Calculated properties

1. amorphous indium gallium zinc oxide (In:Ga:Zn = 3:2:1 in atomic ratio) with interstitial oxygen, charge state -1, bond lengths O–Ga 1.91 and 2.27 Å, O–In 2.30 Å: r2SCAN meta-GGA (remark: a learned potential made the glass) net Bader charge of that oxygen atom -1.00 e